First-principles data

crystal; system; functional; remark; result
amorphous In-Ga-Zn-O (In:Ga:Zn = 1:4:1); "O atom (bonded to 2 In and 2 Ga; 3.32 Å from the defect) at interstitial H (charge +1; as a hydroxyl; nearest metals Zn at 2.5 Å, Ga at 2.6 Å, In at 2.6 Å, Ga at 2.8 Å and Ga at 2.8 Å)"; r2SCAN meta-GGA; "not checked against measurements; a learned potential made the glass; includes a lasting rearrangement of the glass; without the cell's charged background, about 0.2 eV higher per unit of positive charge; with the core hole its sign may differ"; "initial-state O 1s core-level binding energy shift relative to the O average in the defect-free film 0.22 eV; initial-state O 1s core-level binding energy shift relative to the same atom in the defect-free structure 0.14 eV"
a-In-Ga-O (cation ratio In:Ga = 2:1); "O atom (bonded to 1 In and 2 Ga; 2.87 Å from the defect) at an O vacancy holding two H (charge 0; as two H on metals; the missing O was bonded to 1 In and 2 Ga; nearest metals Ga at 1.9 Å, Ga at 2.0 Å, In at 2.5 Å, In at 3.1 Å and In at 3.3 Å)"; r2SCAN meta-GGA; "not checked against measurements; a learned potential made the glass; with the core hole its sign may differ"; "initial-state O 1s core-level binding energy shift relative to the O average in the defect-free film -0.01 eV; initial-state O 1s core-level binding energy shift relative to the same atom in the defect-free structure 0.26 eV"
amorphous In-Ga-Zn oxide (In:Ga:Zn = 1:3:6); "O atom (bonded to 1 Ga and 2 Zn; 3.43 Å from the defect) at interstitial H (charge -1; as H on metal; nearest metals Zn at 1.7 Å, Zn at 1.7 Å, Zn at 3.1 Å, Zn at 3.1 Å and Zn at 3.3 Å)"; r2SCAN meta-GGA; "not checked against measurements; a learned potential made the glass; usually not the lowest form at this charge; without the cell's charged background, about 0.2 eV higher per unit of positive charge; with the core hole its sign may differ"; "initial-state O 1s core-level binding energy shift relative to the O average in the defect-free film 0.16 eV; initial-state O 1s core-level binding energy shift relative to the same atom in the defect-free structure 0.00 eV"
a-Ga-Zn-O (cation ratio Ga:Zn = 1:1); "O atom (bonded to 1 Ga and 3 Zn; 2.52 Å from the defect) at an O vacancy holding one H (charge +1; as H on metal; the missing O was bonded to 2 Ga and 2 Zn; nearest metals Ga at 1.8 Å, Ga at 2.1 Å, Zn at 2.4 Å, Zn at 2.4 Å and Zn at 3.5 Å)"; r2SCAN meta-GGA; "not checked against measurements; a learned potential made the glass; without the cell's charged background, about 0.2 eV higher per unit of positive charge; with the core hole its sign may differ"; "initial-state O 1s core-level binding energy shift relative to the O average in the defect-free film 0.42 eV; initial-state O 1s core-level binding energy shift relative to the same atom in the defect-free structure 0.29 eV"
amorphous In-Ga oxide (In:Ga = 3:1); "O atom (bonded to 2 In and 1 Ga; 3.49 Å from the defect) at an O vacancy (charge +2; the missing O was bonded to 3 In; nearest metals In at 2.2 Å, In at 2.3 Å, In at 2.4 Å, Ga at 3.6 Å and Ga at 3.8 Å)"; r2SCAN meta-GGA; "not checked against measurements; a learned potential made the glass; includes a lasting rearrangement of the glass; without the cell's charged background, about 0.2 eV higher per unit of positive charge; with the core hole its sign may differ"; "initial-state O 1s core-level binding energy shift relative to the O average in the defect-free film -0.18 eV; initial-state O 1s core-level binding energy shift relative to the same atom in the defect-free structure -0.06 eV"
a-In-Zn-O (cation ratio In:Zn = 1:1); "O atom (bonded to 3 In and 1 Zn; 3.11 Å from the defect) at an O vacancy with one H 2.2 Å away (charge -1; as H on metal; the missing O was bonded to 2 In and 1 Zn; the metals nearest to the vacant site are Zn at 1.7 Å, In at 1.7 Å, In at 1.9 Å, Zn at 3.1 Å and Zn at 3.5 Å)"; r2SCAN meta-GGA; "not checked against measurements; a learned potential made the glass; it may ionize in a larger cell; metals trap two of the electrons, and in HSE06 such forms are almost never as stable as charge +1; without the cell's charged background, about 0.2 eV higher per unit of positive charge; with the core hole its sign may differ"; "initial-state O 1s core-level binding energy shift relative to the O average in the defect-free film 0.06 eV; initial-state O 1s core-level binding energy shift relative to the same atom in the defect-free structure -0.04 eV"
a-In-Zn-O (cation ratio In:Zn = 2:1); "O atom (bonded to 4 In; 3.98 Å from the defect) at two interstitial H from a split H2 (charge 0; as one H on metal and a hydroxyl; the metals nearest to either H are Zn at 1.8 Å, In at 2.0 Å, Zn at 2.5 Å, In at 2.6 Å and In at 2.6 Å)"; r2SCAN meta-GGA; "not checked against measurements; a learned potential made the glass; with the core hole its sign may differ"; "initial-state O 1s core-level binding energy shift relative to the O average in the defect-free film -0.21 eV; initial-state O 1s core-level binding energy shift relative to the same atom in the defect-free structure -0.03 eV"
amorphous In-Ga-Zn-O (In:Ga:Zn = 2:1:1); "O atom (bonded to 2 In and 1 Ga; 2.61 Å from the defect) at interstitial H (charge -1; as H on metal; nearest metals In at 1.8 Å, In at 2.1 Å, In at 2.8 Å, Ga at 3.1 Å and In at 3.2 Å)"; r2SCAN meta-GGA; "not checked against measurements; a learned potential made the glass; usually not the lowest form at this charge; without the cell's charged background, about 0.2 eV higher per unit of positive charge; with the core hole its sign may differ"; "initial-state O 1s core-level binding energy shift relative to the O average in the defect-free film -0.25 eV; initial-state O 1s core-level binding energy shift relative to the same atom in the defect-free structure -0.19 eV"
a-Ga-Zn-O (cation ratio Ga:Zn = 1:2); "O atom (bonded to 4 Zn; 3.79 Å from the defect) at an O vacancy (charge 0; the missing O was bonded to 1 Ga and 2 Zn; nearest metals Zn at 1.3 Å, Ga at 1.6 Å, Zn at 2.2 Å, Zn at 3.4 Å and Ga at 3.4 Å)"; r2SCAN meta-GGA; "not checked against measurements; a learned potential made the glass; with the core hole its sign may differ"; "initial-state O 1s core-level binding energy shift relative to the O average in the defect-free film 0.30 eV; initial-state O 1s core-level binding energy shift relative to the same atom in the defect-free structure 0.12 eV"
amorphous Ga-Zn oxide (Ga:Zn = 2:1); "O atom (bonded to 2 Ga and 1 Zn; 3.30 Å from the defect) at an O vacancy (charge 0; the missing O was bonded to 2 Ga and 2 Zn; nearest metals Zn at 2.1 Å, Ga at 2.2 Å, Ga at 2.2 Å, Zn at 2.3 Å and Ga at 3.5 Å)"; r2SCAN meta-GGA; "not checked against measurements; a learned potential made the glass; with the core hole its sign may differ"; "initial-state O 1s core-level binding energy shift relative to the O average in the defect-free film 0.16 eV; initial-state O 1s core-level binding energy shift relative to the same atom in the defect-free structure 0.19 eV"
amorphous Ga-Zn oxide (Ga:Zn = 5:1); "O atom (bonded to 2 Ga and 1 Zn; 3.23 Å from the defect) at an O vacancy holding two H (charge +2; as one H on metal and a hydroxyl; the missing O was bonded to 3 Ga; nearest metals Ga at 1.8 Å, Ga at 2.0 Å, Ga at 2.2 Å, Ga at 3.1 Å and Zn at 3.6 Å)"; r2SCAN meta-GGA; "not checked against measurements; a learned potential made the glass; without the cell's charged background, about 0.2 eV higher per unit of positive charge; with the core hole its sign may differ"; "initial-state O 1s core-level binding energy shift relative to the O average in the defect-free film 0.22 eV; initial-state O 1s core-level binding energy shift relative to the same atom in the defect-free structure -0.04 eV"
amorphous In-Zn oxide (In:Zn = 1:5); "O atom (bonded to 4 Zn; 2.89 Å from the defect) at an O vacancy with one H 3.5 Å away (charge -1; as H on metal; the missing O was bonded to 1 In and 3 Zn; the metals nearest to the vacant site are In at 1.6 Å, Zn at 1.9 Å, Zn at 2.6 Å, Zn at 2.6 Å and Zn at 3.0 Å)"; r2SCAN meta-GGA; "not checked against measurements; a learned potential made the glass; metals trap two of the electrons, and in HSE06 such forms are almost never as stable as charge +1; includes a lasting rearrangement of the glass; without the cell's charged background, about 0.2 eV higher per unit of positive charge; with the core hole its sign may differ"; "initial-state O 1s core-level binding energy shift relative to the O average in the defect-free film 0.50 eV; initial-state O 1s core-level binding energy shift relative to the same atom in the defect-free structure -0.08 eV"
amorphous In-Ga oxide (In:Ga = 1:5); "O atom (bonded to 2 In and 1 Ga; 3.27 Å from the defect) at an O vacancy (charge +2; the missing O was bonded to 3 Ga; nearest metals Ga at 2.2 Å, Ga at 2.3 Å, Ga at 2.3 Å, Ga at 3.4 Å and In at 3.4 Å)"; r2SCAN meta-GGA; "not checked against measurements; a learned potential made the glass; without the cell's charged background, about 0.2 eV higher per unit of positive charge; with the core hole its sign may differ"; "initial-state O 1s core-level binding energy shift relative to the O average in the defect-free film 0.03 eV; initial-state O 1s core-level binding energy shift relative to the same atom in the defect-free structure 0.29 eV"
amorphous In-Ga-Zn-O (In:Ga:Zn = 3:1:1); O atom (neighbours In at 2.03 Å (which has 6 O), In at 2.05 Å (6 O), In at 2.10 Å (6 O)), no defects, quench #8; r2SCAN meta-GGA; "not checked against measurements; a learned potential made the glass"; initial-state O 1s core-level binding energy shift relative to the O average in the defect-free film -0.67 eV
a-In-Zn-O (cation ratio In:Zn = 1:3); "O atom (bonded to 1 In and 3 Zn; 3.39 Å from the defect) at an O vacancy with one H 3.7 Å away (charge -1; as H on metal; the missing O was bonded to 4 Zn; the metals nearest to the vacant site are Zn at 1.3 Å, Zn at 1.7 Å, Zn at 1.7 Å, Zn at 2.8 Å and In at 3.3 Å)"; r2SCAN meta-GGA; "not checked against measurements; a learned potential made the glass; it may ionize in a larger cell; metals trap two of the electrons, and in HSE06 such forms are almost never as stable as charge +1; includes a lasting rearrangement of the glass; without the cell's charged background, about 0.2 eV higher per unit of positive charge; with the core hole its sign may differ"; "initial-state O 1s core-level binding energy shift relative to the O average in the defect-free film 0.16 eV; initial-state O 1s core-level binding energy shift relative to the same atom in the defect-free structure 0.12 eV"
amorphous In-Ga-Zn-O (In:Ga:Zn = 1:2:1); "O atom (bonded to 1 In, 2 Ga and 1 Zn; to 2 In, 1 Ga and 1 Zn without the defect; 2.36 Å from the defect) at an O vacancy with one H 3.9 Å away (charge -1; as H on metal; the missing O was bonded to 1 In and 2 Ga; the metals nearest to the vacant site are In at 1.4 Å, Ga at 1.7 Å, Zn at 2.2 Å, Ga at 2.8 Å and Zn at 3.6 Å)"; r2SCAN meta-GGA; "not checked against measurements; a learned potential made the glass; metals trap two of the electrons, and in HSE06 such forms are almost never as stable as charge +1; without the cell's charged background, about 0.2 eV higher per unit of positive charge; with the core hole its sign may differ"; "initial-state O 1s core-level binding energy shift relative to the O average in the defect-free film -0.37 eV; initial-state O 1s core-level binding energy shift relative to the same atom in the defect-free structure -0.29 eV"